Calculated properties

Calculations on cubic ZnS with revPBE yield a modulus of rigidity (Hill average) of 32.29 GPa, a Hill-averaged Young's modulus of 83.01 GPa, a c11 of 91.04 GPa, a c12 of 51.17 GPa and a c44 of 44.61 GPa. Measurements on it find a shear modulus of 31.2 GPa (β), a Young's modulus of 75 GPa (zincblende), a C11 of 98.1 GPa (zinc blende), a C12 of 65.3 GPa (zincblende, 300 K) and a C44 of 45.58 GPa (zincblende).

With DFT-r2SCAN, we obtain for PbSrZr2O6 (space group Fm-3m, cubic) a formation energy from the elements of -3.16 eV atom⁻¹.

With PBE+D3(BJ), we obtain for ordered InSe0.5S0.5 (space group R3m, rhombohedral) a harmonic mean of the directional hole effective masses of 0.170 m_e, a modulus of rigidity (Hill average) of 15.45 GPa, a Hill-averaged Young's modulus of 39.25 GPa, a c11 of 68.91 GPa and a c12 of 22.79 GPa.

Calculations on Tl2CdGeTe4 (space group I-42m, tetragonal) (uniaxially strained by -2% along [001]) with DFT-PBEsol yield a lowest ω_opt(Γ) (< 0 if imaginary) of -44.12 cm^-1.

Calculations on ScGaAl2N4 (space group Cm) (-1.5% uniaxial strain along [010]) with DFT-PBEsol yield an average volume per atom of 11.5 Å^3/atom.

Calculations on Pb3HfTi2Se9 (space group Cmmm, orthorhombic) with DFT-r2SCAN yield a calculated density of 6.621 g cm⁻³, an avg. NN distance rNN of 2.605 Å, a lattice parameter a of 7.215 Å, a cell length b of 22.29 Å, a c lattice constant of 5.011 Å and an average Se-site bond length (2 nearest neighbors) of 2.568 Å.

Calculations on zinc-blende CoN (uniaxially strained by -3.6% along [111]) with DFT-PBE (remark: without LO-TO splitting) yield a highest optical phonon frequency at Γ of 639 cm^-1.

With DFT-PBEsol, we obtain for Al4PAs2Sb (space group Cm, monoclinic) a calculated density of 3.602 g cm⁻³, an avg. NN distance rNN of 2.437 Å, a lattice parameter a of 13.46 Å, a cell length b of 4.061 Å, a c lattice constant of 7.031 Å and a β (conventional cell) of 100.0 °.